Mg2Ti3AlS8 (R-3m)
functional: HISS
largest on-site spin moment: 0.884 μB

Ca2MnBr6 (P-31m)
functional: DFT (r2SCAN)
largest on-site spin moment: 4.623 μB

LiF2H (R-3m), substitutional O on the F site, 1-in-16 replacement
functional: DFT (PBEsol)
remark: doubtful: two programs disagree under PBEsol
largest on-site spin moment: 0.370 μB

NaCrSe2 (R3m), (11-20) surface, 9.3 Å film
functional: rMS-RPBEl
largest on-site spin moment: 3.159 μB